Task: estimate the r²SCAN result for cobalt at the silver position in phi-In2Ag (space group I4/mcm, tetragonal) (1 out of 8).
Answer: mean distance between the dopant and its 10 nearest neighbours 2.777 Å and ΔV/V (per-atom volumes) -2.821 %